DFT results

Compound; Symmetry; System; Method; Remark; Result
bare NiSi(010), in the setting Pnma, whose b is the shortest axis; -; F atom (bonded to Si of the surface) of reacted hexafluorobutadiene (split into C4F5 (on Ni and Si) and F (on Si)), coverage 0.89 per nm²; r2SCAN on r2SCAN+rVV10 geometries; "the thin slab distorts; the surface is metastable, as it has a lower form; other products may be lower"; "ground-state QTAIM charge of F -0.87 e; F Bader charge (core-hole state, incl. hole charge) -0.09 e; gain in QTAIM electron population of the adsorbate due to the core hole (exaggerates the charge transfer) 0.31"
TiN(111), with a full layer of O in the places of the next N, and H on one O in three; -; "F atom (bonded to Mo, and to Ti of the surface; accepting an H bond from O; one of 3 alike) of intact adsorbed MoF6, coverage 1.08 per nm²"; r2SCAN on r2SCAN+rVV10 geometries; "an idealized termination; may be in another magnetic state; a bond of the surface opens"; "ground-state QTAIM charge of F -0.72 e; F Bader charge (core-hole state, incl. hole charge) -0.02 e; gain in QTAIM electron population of the adsorbate due to the core hole (exaggerates the charge transfer) 0.63; range of initial-state F 1s core-level shifts among like atoms (max − min) 0.32 eV"
α-cristobalite SiO2(101) with 4.9 single silanols per nm²; -; "F atom (in F4HOW; bonded to W; one of 4 alike) of the adsorbed product of the step O-WF5* + H2O → O-WF4(OH)* + HF (earlier: WF6 binds at O-H and loses F as HF), coverage 0.61 per nm²"; r2SCAN on r2SCAN+rVV10 geometries; "the product may have lower forms; less sure, as electrons probably drifted into a level that the hole pulls down"; "F Bader charge (core-hole state, incl. hole charge) 0.06 e; gain in QTAIM electron population of the adsorbate due to the core hole (exaggerates the charge transfer) 0.25"
amorphous Si3N4 with 4.3 NH2 and 4.3 NH per nm²; -; "F atom (bonded to Si; F-Si 1.62 Å) of intact adsorbed SiF4, coverage 0.86 per nm²"; r2SCAN on r2SCAN+rVV10 geometries; "one small patch, and a learned potential made the glass; the surface is metastable, as it has a lower form; at best metastable, as a reacted form is lower"; "ground-state QTAIM charge of F -0.84 e; F Bader charge (core-hole state, incl. hole charge) 0.00 e; gain in QTAIM electron population of the adsorbate due to the core hole (exaggerates the charge transfer) 0.08"
Mo(110), with half a layer of O in threefold hollows (2×1); -; "F atom (in F5W; bonded to W; one of 3 alike) of the adsorbed product of the step WF6 → WF5* + F*, coverage 0.89 per nm²"; r2SCAN on r2SCAN+rVV10 geometries; the product may have lower forms; "ground-state QTAIM charge of F -0.57 e; F Bader charge (core-hole state, incl. hole charge) 0.04 e; gain in QTAIM electron population of the adsorbate due to the core hole (exaggerates the charge transfer) 0.79; range of initial-state F 1s core-level shifts among like atoms (max − min) 0.31 eV"
clean monoclinic HfO2(001) surface; -; "F atom (in F5W; bonded to W; one of 2 alike) of reacted WF6 (split into F5OW (with O from the slab, on Hf) and F (on Hf)), adsorption density 0.95 nm⁻²"; r2SCAN on r2SCAN+rVV10 geometries; "the surface is metastable, as it has a lower form; other products may be lower"; "ground-state QTAIM charge of F -0.56 e; range of initial-state F 1s core-level shifts among like atoms (max − min) 0.17 eV"
clean CoSi2(111) surface with Si–Co–Si trilayer termination; -; F atom (bonded to Si of the surface) of reacted CF3 (split into CF2 (on Co and Si) and F (on Si)), adsorption density 0.91 nm⁻²; r2SCAN on r2SCAN+rVV10 geometries; other products may be lower; "ground-state QTAIM charge of F -0.85 e; F Bader charge (core-hole state, incl. hole charge) -0.08 e; gain in QTAIM electron population of the adsorbate due to the core hole (exaggerates the charge transfer) 0.28"
clean (0001)-oriented α-Al2O3 surface; -; F atom (bonded to C, and to Al of the surface) of intact adsorbed octafluorocyclobutane, adsorption density 0.73 nm⁻²; r2SCAN on r2SCAN+rVV10 geometries; less sure, as electrons probably drifted into a level that the hole pulls down; "F Bader charge (core-hole state, incl. hole charge) 0.01 e; gain in QTAIM electron population of the adsorbate due to the core hole (exaggerates the charge transfer) 0.11"
copper; #225; F_Cu, 108 atoms in the defect-free supercell; DFT (r2SCAN); -; "QTAIM atomic charge q(F) -0.75 e; d_min(F-Cu) 2.26 Å; off-centre shift of fluorine relative to its lattice site 0.36 Å; nearest-neighbour coordination of fluorine 6; defect relaxation volume 0.9 Å³; minimum principal value of the elastic dipole tensor Pij 0.8 eV"
additional F atom in a-W2N; -; one simulation box, in the deepest energy well, surrounded by W at 2.15, 2.19 and 2.37 Å; DFT (r2SCAN); a learned potential made the glass; "Bader charge QB of fluorine -0.77 e; partial atomic volume Ω_F (rough estimate) 6.4 Å³; maximum host-atom displacement (N atom) 1.35 Å"
wurtzite beryllia; -; V_O-F_O associate, charge +1, atom: F with 4 Be at 1.75 to 2.09 Å, part of the defect; DFT (r2SCAN); -; F Bader charge q (ground state) -0.95 e
silicon (100) surface in the 2×1 reconstruction with one chlorine atom bonded to each dimer atom; -; "F atom (bonded to Si of the surface; F-surface Si 1.58 Å; one of 2 alike) of reacted NF3 (split into N (on Si) and 3 × F (on Si)), adsorption density 0.85 nm⁻²"; r2SCAN on r2SCAN+rVV10 geometries; other products may be lower; "ground-state QTAIM charge of F -0.84 e; F Bader charge (core-hole state, incl. hole charge) -0.04 e; gain in QTAIM electron population of the adsorbate due to the core hole (exaggerates the charge transfer) 0.24; range of initial-state F 1s core-level shifts among like atoms (max − min) 0.07 eV"
m-zirconium dioxide; -; N_O-F_O associate, charge 0, on the O site with 3 Zr at 2.05 to 2.16 Å and the O site with 4 Zr at 2.15 to 2.27 Å, atom: F with 3 Zr at 2.13 to 2.32 Å, 1 N at 2.55 Å and 3 O at 2.55 to 2.74 Å, part of the defect; DFT (r2SCAN); -; F Bader charge q (ground state) -0.80 e
gaseous fluorodimethylaluminium (AlMe2F); -; F atom (bonded to Al), single molecule in vacuum; r2SCAN on r2SCAN+rVV10 geometries; -; "ground-state QTAIM charge of F -0.86 e; F Bader charge (core-hole state, incl. hole charge) 0.00 e"
clean amorphous InGaZnO4; -; F atom (bonded to Xe, and to In of the surface) of intact adsorbed XeF2, adsorption density 0.86 nm⁻²; r2SCAN on r2SCAN+rVV10 geometries; "one small patch, and a learned potential made the glass; at best metastable, as a reacted form is lower"; ground-state QTAIM charge of F -0.60 e
diamond-cubic germanium; #227; H_i-F_i associate, at the measured lattice, charge 0, atom: F with 1 Ge at 1.90 Å, part of the defect; DFT (r2SCAN); -; F Bader charge q (ground state) -0.82 e
bare Co(0001); -; F atom (bonded to 3 Co of the surface) of the adsorbed product of the step MoF6 → MoF5* + F*, coverage 1.19 per nm²; r2SCAN on r2SCAN+rVV10 geometries; the product may have lower forms; "ground-state QTAIM charge of F -0.69 e; F Bader charge (core-hole state, incl. hole charge) -0.04 e; gain in QTAIM electron population of the adsorbate due to the core hole (exaggerates the charge transfer) 0.45"
Ru(0001), with a full layer of H in fcc hollows; -; "F atom (in HF, which has no bond to the surface; bonded to H) of reacted atomic F (turned into HF (with H from the slab, with no bond to the surface)), coverage 0.99 per nm²"; r2SCAN on r2SCAN+rVV10 geometries; other products may be lower; ground-state QTAIM charge of F -0.81 e
wurtzite gallium(III) nitride; -; F_i, charge -1, atom: F with 6 Ga at 1.98 to 2.56 Å and 6 N at 2.31 to 2.43 Å, part of the defect; DFT (r2SCAN); -; F Bader charge q (ground state) -0.84 e
bare Ir(111); -; F atom (bonded to C) of intact adsorbed CF, coverage 0.98 per nm²; r2SCAN on r2SCAN+rVV10 geometries; -; "ground-state QTAIM charge of F -0.65 e; F Bader charge (core-hole state, incl. hole charge) 0.01 e; gain in QTAIM electron population of the adsorbate due to the core hole (exaggerates the charge transfer) 0.77"